First-principles data

formula; space group; case; functional; result
Ru3IrO8; #12; -0.75% biaxial strain parallel to (001); DFT-r2SCAN; average volume per atom 10.5 Å³ per atom
CsRbAgAsCl6; #216; -; DFT (LDA); theoretical direct band gap 2.215 eV
ScInN2; R-3m; -; DFT-PBE; conduction-band effective mass 0.71 m₀
AlB5N6; #8; -; LAK; mh* (harmonic average over directions) 0.989 m₀